{"formula": "BiSbGe2O7", "sg": "C2", "xc": "SevenNet-l3i5 (machine-learned potential)", "remark": "doubtful: the cell and its end members may not have kept one structure", "mixing energy relative to Bi2Ge2O7 and Sb2Ge2O7 in the C2/m structure [meV per atom]": -6.201}